HSE06 at r²SCAN's lattice gives a defect pair of carbon on the silicon site and a fluorine-for-carbon substitution in 4H-SiC (P63mc) (4H polytype, charge state +3, point group Cs) an average C–C bond length over 3 bonds to the defect C of 1.519 Å and an average distance between the defect F atom and 2 neighboring Si atoms of 1.924 Å.